According to LDA, Mg2CdTe3(010) surface [Cc] (20.5 Å film) has a VBM depth below vacuum of 5.85 eV.

At the r2SCAN+D3(BJ) level, a two-dimensional structure of AlBiSe [P21/m] (2 layers) shows a VBM depth below vacuum of 4.48 eV.